r2SCAN+rVV10 gives the reaction GeH2* → Ge* + H2(g) (elimination from an adsorbed fragment; the group's H leaves with one of its own H atoms) bridging neighbouring atoms of two dimers in one row (Si and Si) on otherwise clean silicon (001)-(2×1) surface (2.36 nm² simulation cell) (remark: not checked against measurements; a state with two lone dangling bonds may have a lower, spin-polarized form) an activation barrier of 1.74 eV and a reverse barrier height with respect to the products in their adsorbed state of 0.47 eV.